First-principles data

r²SCAN+rVV10 run on ZrO2, tetragonal, S.G. P42/nmc, cation sites 6.25% In and 6.25% Nb, fully relaxed, single Zr28In2Nb2O64 SQS finished: mean Bader charge of In = 2.03 e, mean Bader charge of Zr = 2.70 e, mean Bader charge of Nb = 2.85 e, mean Bader charge of O = -1.33 e
r²SCAN+rVV10 run on (In, Nb):HfO2, antipolar orthorhombic Pbca, In/(all cations) = 12.5%, Nb/(all cations) = 12.5%, fully relaxed, single Hf24In4Nb4O64 SQS finished: mean Bader charge of In = 2.04 e, mean Bader charge of Hf = 2.73 e, mean Bader charge of Nb = 2.88 e, mean Bader charge of O = -1.33 e
r²SCAN+rVV10 run on monoclinic (P21/c) HfO2 with In on 6.25% of the cation sites and compensating vacancies on 1.56% of the O sites, clamped to the polar phase's (001) plane at +2% biaxial strain, in its own lowest orientation, one quasi-random Hf30In2O63 cell finished: mean Bader charge of In = 2.00 e, mean Bader charge of Hf = 2.72 e, mean Bader charge of O = -1.36 e
r²SCAN+rVV10 run on polar orthorhombic (Pca21) HfO2 with In on 6.25% of the cation sites and compensating vacancies on 1.56% of the O sites, fully relaxed, single Hf30In2O63 SQS finished: mean Bader charge of In = 2.01 e, mean Bader charge of Hf = 2.73 e, mean Bader charge of O = -1.36 e
r²SCAN+rVV10 run on In-doped tetragonal (P42/nmc) ZrO2 with In on 6.25% of cation sites and compensating vacancies on 1.56% of O sites, lattice-matched to the polar phase's (001) plane under 0% biaxial strain, own minimum-energy orientation, cation disorder from a single Zr30In2O63 SQS finished: mean Bader charge of In = 2.00 e, mean Bader charge of Zr = 2.69 e, mean Bader charge of O = -1.35 e
r²SCAN+rVV10 run on Hf0.5Zr0.5O2, tetragonal, S.G. P42/nmc, cation sites 12.5% In and 12.5% Ta, fully relaxed, single Hf12Zr12In4Ta4O64 SQS (remark: the tetragonal cell is distorted, and is tetragonal only on average) finished: mean Bader charge of In = 2.03 e, mean Bader charge of Hf = 2.74 e, mean Bader charge of Zr = 2.69 e, mean Bader charge of Ta = 3.02 e, mean Bader charge of O = -1.33 e
r²SCAN+rVV10 run on (In, Ta):ZrO2, antipolar orthorhombic Pbca, In/(all cations) = 6.25%, Ta/(all cations) = 6.25%, fully relaxed, single Zr28In2Ta2O64 SQS finished: mean Bader charge of In = 2.04 e, mean Bader charge of Zr = 2.69 e, mean Bader charge of Ta = 3.04 e, mean Bader charge of O = -1.34 e
r²SCAN+rVV10 run on polar orthorhombic (Pca21) Hf0.5Zr0.5O2 with In on 18.8% of the cation sites and compensating vacancies on 4.69% of the O sites, fully relaxed, single Hf13Zr13In6O61 SQS (remark: the polar phase is strongly distorted; a more distorted form of the stress-free polar phase is lower) finished: mean Bader charge of In = 2.00 e, mean Bader charge of Hf = 2.73 e, mean Bader charge of Zr = 2.68 e, mean Bader charge of O = -1.35 e
r²SCAN+rVV10 run on polar orthorhombic (Pca21) HfO2 with In on 18.8% of the cation sites and compensating vacancies on 4.69% of the O sites, fully relaxed, single Hf26In6O61 SQS finished: mean Bader charge of In = 2.00 e, mean Bader charge of Hf = 2.72 e, mean Bader charge of O = -1.36 e
DFT-r2SCAN run on non-crystalline In-Ga-Zn oxide with In, Ga and Zn in a 5:1:3 molar ratio (remark: a learned potential made the glass) finished: mean Bader charge of In = 1.93 e, mean Bader charge of Ga = 1.93 e, mean Bader charge of Zn = 1.30 e, mean Bader charge of O = -1.29 e
DFT-r2SCAN run on amorphous In-Hf-Zn oxide (In:Hf:Zn = 3:1:2) (remark: a learned potential made the glass; not checked against measurements) finished: mean Bader charge of In = 1.93 e, mean Bader charge of Hf = 2.69 e, mean Bader charge of Zn = 1.31 e, mean Bader charge of O = -1.31 e
r²SCAN+rVV10 run on ZrO2 (polar orthorhombic, No. 29) doped with In and Nb on 3.12% and 3.12% of the cation sites respectively, fully relaxed, single Zr30InNbO64 SQS finished: mean Bader charge of In = 2.04 e, mean Bader charge of Zr = 2.69 e, mean Bader charge of Nb = 2.88 e, mean Bader charge of O = -1.34 e
DFT-r2SCAN run on non-crystalline In-Ga-Zn oxide with In, Ga and Zn in a 1:3:6 molar ratio (remark: a learned potential made the glass) finished: mean Bader charge of In = 1.93 e, mean Bader charge of Ga = 1.93 e, mean Bader charge of Zn = 1.31 e, mean Bader charge of O = -1.30 e
r²SCAN+rVV10 run on wz-AlN with In on 25% of all cation sites, added plane by plane to adjacent (0001) layers, Al36In12N48 cell at its equilibrium lattice parameters finished: mean Bader charge of In = 1.53 e, mean Bader charge of Al = 2.49 e, mean Bader charge of N = -2.25 e
r²SCAN+rVV10 run on polar orthorhombic (Pca21) HfO2 with In on 12.5% of the cation sites and compensating vacancies on 3.12% of the O sites, fully relaxed, single Hf28In4O62 SQS finished: mean Bader charge of In = 2.00 e, mean Bader charge of Hf = 2.73 e, mean Bader charge of O = -1.36 e
r²SCAN+rVV10 run on (In, Ta):HfO2, antipolar orthorhombic Pbca, In/(all cations) = 3.12%, Ta/(all cations) = 3.12%, fully relaxed, single Hf30InTaO64 SQS finished: mean Bader charge of In = 2.04 e, mean Bader charge of Hf = 2.73 e, mean Bader charge of Ta = 3.04 e, mean Bader charge of O = -1.36 e